First-principles data

The band of the umbrella of CH3 bonded to N (mixed with the antisymmetric deformation of CH3 bonded to N; 7 modes per cell) at the reacting site after the step Mg-O-H* + Hf(NMe2)4 → Mg-O-Hf(NMe2)3* + HNMe2 (earlier: MgCp2 binds at O-H and loses Cp as CpH, then H2O replaces the grafted group's Cp with OH, releasing CpH) on (101)-oriented alpha-cristobalite SiO2 with 4.9 Q3 Si-OH surface sites per nm² (lateral cell size 1.6 nm²) was studied in r2SCAN+rVV10 (remark: such values missed their lab check in r2SCAN+rVV10; the product may have lower forms), where its min. harmonic freq. in the band equals 1427 1/cm and its harmonic wave number of the uppermost mode in the band equals 1460 1/cm.
Within r2SCAN molecular dynamics, one impact of a neutral 25 eV Ar atom on initially bare TiN(100), after adding 8.4 Cl per nm² (0° incidence, targeted 0.1 Å from the highest atom, which is Cl, passing 0.10 Å from Cl 2.2 Å over the top and 0.10 Å from Ti level with the top, 0 K slab) (remark: not checked against measurements; one trajectory, not a mean) is found to have a final translational energy E_f of scattered Ar of 1.78 eV, a reflected Ar energy as a percentage of its incident energy of 7.1 %, an Ar reflection angle (from the surface normal) of 32 ° and a deflection angle of the reflected Ar from its incoming direction of 148 °.
The Sb vacancy at the Al-core 30° Shockley partial in aluminium antimonide [F-43m] (Burgers vector 1/6⟨112⟩, line along ⟨110⟩, glide plane (111), core structure: glide set, with its core atoms paired along the line, one defect per 17.5 Å of line) was studied in r2SCAN (remark: this method missed its lab check in Si; includes the potential of a charged line, which depends on the cell), where its dislocation binding energy for a Fermi level 0.14 eV above the valence band maximum, positive if attractive equals 1.11 eV and its dislocation binding energy for a Fermi level 1 eV above the valence band maximum, positive if attractive equals 0.96 eV.
Within r2SCAN ΔSCF on r2SCAN+rVV10 geometries, a Cl atom (bonded to 3 Pt of the surface) of adsorbed atomic Cl on bare (111)-oriented platinum surface (surface coverage 0.94 nm⁻²) (remark: not checked against measurements) is found to have a ΔBE(Cl 2p3/2) vs. Cl bonded to H in HCl(g) (adsorbate-free surface work function Φ added) of -3.12 eV, a Cl 2p3/2 BE shift, initial-state part (adsorbate-free surface WF added, reference: Cl bonded to H in gas-phase HCl) of 1.77 eV and a Cl 2p3/2 BE shift due to final-state effects, referenced to Cl bound to H in HCl vapor (WF of the adsorbate-free surface added to the BE) of -4.89 eV.
Within r2SCAN-D4/SMD//B3LYP-D4 with 12 explicit outer waters, [Rh(H2O)6]³⁺ + C3H3N2⁻ ⇌ [Rh(C3H4N2)(OH)(H2O)4]²⁺ + H2O in water (ligand, in any protonation state: pyrazole) (remark: the same calculation in ωB97M-V/SMD missed its lab check; the method's mean absolute error on like measurements is 2.9 log units) is found to have a log10 of the association constant at 25 °C of 20.2.
Gallium atoms randomly occupying molybdenum lattice sites in molybdenum [Im-3m] (12.0 defects per 100 lattice sites) was studied in r2SCAN on PBEsol geometries, where its approximate Mo share of the projected DOS at the Fermi level equals 96 % and its approximate Ga share of the projected DOS at the Fermi level equals 4 %.
An O atom (bonded to 1 In, 2 Ga and 1 Zn at 1.88 to 2.42 Å) in amorphous In-Ga-Zn-O (In:Ga:Zn = 2:3:1) (melt-quench model no. 3, without defects) was studied in LAK on r2SCAN geometries (remark: such values missed their lab check; a learned potential made the glass), where its ¹⁷O quadrupole coupling C_Q (eQV_zz/h) equals 3.24 MHz.
Cu on Zn's site next to interstitial Li in wurtzite ZnO [P63mc] (charge 0, Cs symmetry) was studied in RPBE at r2SCAN's lattice, where its average distance between the defect Li atom and 2 neighboring O atoms equals 1.843 Å.
Within r2SCAN+rVV10 on r2SCAN geometries, decohesion at a (001) layer of boron atoms substituting for silicon in moly disilicide [I4/mmm] (C11b structure, B sheet of 2.44 nm⁻² or 1 per 4 primitive surface cells, uncharged cell, fracture plane between atomic layers spaced 1.33 Å, Si outermost on each face) (remark: not checked against measurements) is found to have a change in relaxed work of separation per B atom (bulk-to-surface segregation energy, negative if embrittling) of -1.17 eV, a relative change in relaxed work of separation with respect to the pure crystal of -8.4 % and an ideal work of separation to form two relaxed surfaces of 5.02 J/m^2.
A Cl atom (bonded to Si of the surface) of reacted SOCl2 (split into ClOS (on Si) and Cl (on Si)) on Si(111), with one H on each top Si atom (coverage 0.87 per nm²) was studied in r2SCAN ΔSCF on r2SCAN+rVV10 geometries (remark: not checked against measurements; other products may be lower), where its ΔBE(Cl 2p3/2) vs. Cl bonded to S in SOCl2(g) equals -2.40 eV, its Cl 2p3/2 binding-energy shift excluding final-state relaxation, relative to Cl bound to S in gaseous SOCl2 equals -0.79 eV and its final-state relaxation contribution to the Cl 2p3/2 chemical shift from chlorine bonded to sulfur in the free SOCl2 molecule equals -1.61 eV.
Within r2SCAN, N_O near the a-HfO2/a-In3GaZn2O8 interface (within non-crystalline In3GaZn2O8, 0.5 Å from interface no. 1) (remark: one site in one model; a metastable level in HSE06; the glass itself may hold the carrier; the same calculation in HSE06 missed its lab check) is found to have a +1/0 CTL referenced to the VBM of amorphous In3GaZn2O8 of 0.14 eV.
V-doped SiGe (F-43m, 3.7×10²⁰ cm⁻³, 1.56% of Si sites substituted) (ordered alloy, neutral dopants in a periodic supercell, undoped r2SCAN lattice parameters, without SOC) was studied in r2SCAN (remark: not checked against measurements), where its net magnetic moment per dopant equals 2.33 μ_B, its V local moment equals 2.05 μ_B and its contribution of V's neighbours to the magnetic moment equals -0.14 μ_B.
Within r2SCAN, V_C near the interface of SiO2 on the polar faces of 4H-SiC, model 3 (4H-SiC(0001)/SiO2, Si face, interface 1, 1.2 Å inside the SiC, site coordination 4 Si) (remark: one site in one model; a metastable level in HSE06; the defect moves or rebonds away from this site; the same calculation in HSE06 missed its lab check) is found to have an E(+2/+1) − EV in terms of the 4H-SiC valence band edge of 1.06 eV and an E(+1/0) − EV in terms of the 4H-SiC valence band edge of 0.85 eV.
Within LAK on r2SCAN geometries, a hydroxyl's H at interstitial H (charge +1) in amorphous indium zinc oxide with an atomic In:Zn ratio of 1:3 (remark: such values missed their lab check, which had only other elements; a learned potential made the glass; some sites include a lasting rearrangement of the glass) is found to have a magnitude of the ²H NQCC C_Q, 31-site average of 0.215 MHz, a smallest ²H NMR quadrupolar coupling magnitude C_Q in a set of 31 sites of 0.071 MHz, a ²H nuclear quadrupole coupling constant C_Q (absolute value, maximum over 31 sites) of 0.297 MHz, a standard deviation (1σ) of the magnitude of the ²H quadrupolar coupling constant C_Q over 31 sites of 0.058 MHz, a mean abs(C_Q) for ²H over the 6 sites whose O is coordinated to 2 In + 1 Zn of 0.189 MHz and a mean abs(C_Q) for ²H over the 4 sites whose O is coordinated to 1 In + 1 Zn of 0.193 MHz.
Within r2SCAN+rVV10, a supported palladium cluster of 3 atoms on uncovered CoSi2(111) (Si-Co-Si trilayer-terminated) (lowest total energy among the structures sampled, no cluster-surface reaction) (remark: this method missed its lab check) is found to have an energy gain per atom on clustering of isolated adatoms (positive if clustering is favourable) of -0.64 eV and an energy released per atom on forming the adsorbed cluster from free gas-phase atoms (positive if exothermic) of 4.78 eV.
Within HSE06, a near-interface V_O–H defect in the m-HfO2(001)/a-SiO2 stack (within non-crystalline SiO2, 6.2 Å from interface no. 1) (remark: one site in one model; the passivant doesn't stay bonded at the defect) is found to have a total spin moment in charge state +3 of 0.00 μ_B, a minimum bond length at the H atom (H–O bond), charge state +3 of 0.978 Å and a q_IAO(H), charge state +3 of 0.45 e.
A Ga atom (with a share of the trapped electrons; neighbours O at 1.88, 1.89 and 1.93 Å; nearest metal Ga at 2.45 Å; 5.11 Å from the defect) at interstitial H (charge -1; as a hydroxyl; nearest metals Ga at 2.3 Å, Ga at 2.5 Å, Ga at 2.7 Å, Ga at 2.8 Å and Ga at 3.0 Å) in amorphous Ga2O3 was studied in LAK on r2SCAN geometries (remark: such values missed their lab check; a learned potential made the glass; metals trap two of the electrons; includes a lasting rearrangement of the glass), where its ⁷¹Ga QCC (C_Q) equals -29.0 MHz and its quadrupolar asymmetry equals 0.44.
Within PW6B95-D3(BJ)//ωB97X-D3(BJ), the reactant complex of the gas-phase abstraction Co(tmeda)Cl2 + OH → Co(CH3N(CH2)CH2CH2N(CH3)CH3)Cl2 + H2O (triplet; tmeda: tetramethylethylenediamine) (remark: not checked against measurements; spin-contaminated) is found to have a H_rel (298 K, separated reactants as zero) of -130.4 kJ mol⁻¹.
C-substituted AlAs (F-43m, As-site dopant fraction 6.25%, dopant concentration 1.4×10²¹ cm⁻³) (regularly spaced neutral dopants, constrained to the pristine r2SCAN cell, no SO coupling) was studied in LAK on r2SCAN geometries (remark: not checked against measurements), where its ratio of doped to pristine band group velocity at the Fermi level, with supercell folding corrected for equals 0.99, its unfolded spectral weight at the Fermi level equals 89 %, its C character of the band at the Fermi surface equals 1.7 % and its replaced-atom character of the undoped band at the Fermi surface equals 5.1 %.
the reaction SiF2I2* → SiFI2* + F* on Si-terminated Mo5Si3(110) was studied in RPBE//rev-vdW-DF2 (remark: the path may rise further; only an estimate, as no saddle converged; the reactant is unbound in this method, so this means little; the top lies below the separated reactants or products), where its energy barrier for the surface reaction from the adsorbed initial state equals -0.01 eV.
An O atom (neighbours Ga at 1.93 Å (which has 4 O), In at 2.12 Å (4 O), In at 2.18 Å (5 O), In at 2.42 Å (6 O); 2.65 Å from the defect) at an O vacancy with one H 4.3 Å away (charge -1; as H on metal; the missing O was bonded to 1 In and 2 Ga; the metals nearest to the vacant site are Ga at 1.6 Å, Ga at 1.7 Å, In at 1.8 Å, Ga at 2.7 Å and Ga at 4.2 Å) in amorphous indium gallium oxide with an atomic In:Ga ratio of 1:1 was studied in LAK ΔSCF on r2SCAN geometries (remark: not checked against measurements; a learned potential made the glass; metals trap two of the electrons, and in HSE06 such forms are almost never as stable as charge +1; without the cell's charged background, about 0.2 eV higher per unit of positive charge), where its O 1s chemical shift in binding energy, referenced to the average of all O sites in the defect-free film equals 0.40 eV.
Within r2SCAN, cleavage through a sheet of Bi on Ir sites in the (111) plane of Ir [Fm-3m] (3.91 Bi per nm² or 1 per 4 primitive cells of the plane, neutral cell, cut between atomic planes 2.22 Å apart) (remark: not checked against measurements) is found to have an ideal work of separation to form two relaxed surfaces of 2.77 J/m^2.
Within PBEsol ΔSCF on r2SCAN geometries, an Al atom occupying a La lattice site next to a Sr atom occupying a La lattice site in A-type lanthanum(III) oxide (charge -1, atom: O with 1 Al at 1.79 Å, 2 La at 2.49 to 2.50 Å and 1 Sr at 2.79 Å, 1.8 Å from the defect) (remark: such values missed their lab check) is found to have an O 1s binding energy shift with respect to the corresponding site in the pristine bulk of 0.12 eV and an O 1s BE shift referenced to the mean over O sites in the pristine host of 0.25 eV.
Within LAK on r2SCAN geometries, an O atom (neighbours Ga at 1.88 Å (which has 4 O), Ga at 1.95 Å (3 O), Zn at 2.01 Å (5 O), In at 2.32 Å (5 O); 2.52 Å from the defect) at an O vacancy (charge 0; the missing O was bonded to 2 In, 1 Ga and 1 Zn; nearest metals Zn at 1.5 Å, Ga at 1.7 Å, In at 2.2 Å, In at 2.7 Å and In at 3.2 Å) in amorphous In-Ga-Zn-O (In:Ga:Zn = 3:2:1) (remark: such values missed their lab check; a learned potential made the glass) is found to have a ¹⁷O quadrupole coupling C_Q (eQV_zz/h) of -3.49 MHz and a quadrupolar asymmetry of 0.77.
An O atom (bonded to 1 In, 1 Ga and 1 Zn; 3.83 Å from the defect) at an O vacancy (charge +2; the missing O was bonded to 2 In and 2 Zn; nearest metals Zn at 2.1 Å, In at 2.2 Å, In at 2.6 Å, Zn at 2.8 Å and Zn at 3.1 Å) in amorphous In-Ga-Zn oxide (In:Ga:Zn = 5:1:6) was studied in r2SCAN (remark: such values missed their lab check; a learned potential made the glass), where its ¹⁷O quadrupole coupling C_Q (eQV_zz/h) equals 5.01 MHz and its quadrupolar asymmetry equals 0.43.
Within ωB97M(2) with measured sublimation enthalpies and rev-vdW-DF2's formation energy of the solid, the reaction Ti(CH3)2Cp2(g) + SiHCl3(g) + 5 H2(g) → TiSi(s) + 6 C2H4(g) + 3 HCl(g) (remark: the same calculation in ωB97M-V missed its lab check) is found to have a heat of reaction at 298 K (ΔH) of 3.39 eV.
Within r2SCAN, an In atom (bonded to 6 O; 2.91 Å from the defect) at an O vacancy holding one H (charge +1; as H on metal; the missing O was bonded to 1 In and 2 Ga; nearest metals Ga at 1.6 Å, Ga at 2.8 Å, In at 2.8 Å, In at 2.9 Å and Zn at 3.2 Å) in amorphous In-Ga-Zn-O (In:Ga:Zn = 1:2:1) (remark: such values missed their lab check, which had only other elements; a learned potential made the glass) is found to have a ¹¹⁵In nuclear quadrupole coupling constant (C_Q) of 221 MHz and a quadrupolar asymmetry of 0.61.
anatase TiO2 co-doped with 2 Y and 1 Mo on Ti sites per 16 formula units (lowest in energy of the arrangements tried, cell shape and volume relaxed, space group P1, parent anatase cell axes with a ≤ b) was studied in PBEsol on r2SCAN+rVV10 geometries (remark: not checked against measurements), where its site-averaged aa component of the Y Born effective charge tensor equals 3.95 e, its mean Born charge of yttrium in the b direction equals 4.42 e, its average Born effective charge of Y along the c axis equals 4.44 e, its site-averaged aa component of the O Born effective charge tensor equals -3.02 e, its mean Born charge of oxygen in the b direction equals -2.98 e and its average Born effective charge of O along the c axis equals -2.66 e.
Within PBE0-D3(BJ)//ωB97X-D3(BJ), the homogeneous gas-phase protolytic reaction between NiCl2 and HI producing NiClI and HCl (remark: the same calculation in ωB97M-V missed its lab check on activation energies; the saddle lies below the separated products) is found to have an enthalpy of activation at 298 K (triplet pathway, from separated reactants) of -39.1 kJ mol⁻¹.
6-layer WS2 with AbA BcB CaC AbA CaC BcB stacking (anion positions in capital letters, lowest atomic plane first) was studied in optB86b-vdW (remark: not checked against measurements), where its a (constrained to the monolayer lattice constant aML) equals 3.168 Å, its out-of-plane potential difference (top minus bottom, in vacuum) equals -57.6 mV and its perpendicular 2D polarization P⊥ (positive from bottom to top) equals -0.510 pC/m.
the reaction Ti(N(CH3)2)2Cl2* + SiI3* → Ti(N(CH3)2)2Cl* + SiClI3* on Si-terminated C49-TiSi2(021) (axes a < c < b) was studied in harmonic transition-state theory on optB88-vdW//rev-vdW-DF2 (remark: the same calculation in rev-vdW-DF2 missed its lab check on barriers; the surface itself rearranges; an adsorbate has partly split; further bonds break past the saddle), where its common logarithm of the rate constant of the forward reaction in s⁻¹ per site, at 200 °C and unit coverages equals 1.3, its common logarithm of the rate constant of the forward reaction in s⁻¹ per site, at 300 °C and unit coverages equals 3.5 and its common logarithm of the rate constant of the forward reaction in s⁻¹ per site, at 400 °C and unit coverages equals 5.0.
A Zn atom (bonded to 4 O; 2.48 Å from the defect) at interstitial H (charge -1; as a hydroxyl; nearest metals Zn at 2.5 Å, In at 2.6 Å, Zn at 2.9 Å, In at 2.9 Å and Zn at 3.4 Å) in amorphous In-Ga-Zn oxide (In:Ga:Zn = 1:1:4) was studied in r2SCAN (remark: such values missed their lab check; a learned potential made the glass; metals trap two of the electrons, and in HSE06 such forms are almost never as stable as charge +1; includes a lasting rearrangement of the glass), where its ⁶⁷Zn quadrupolar coupling constant C_Q equals 28.7 MHz and its quadrupolar asymmetry equals 0.26.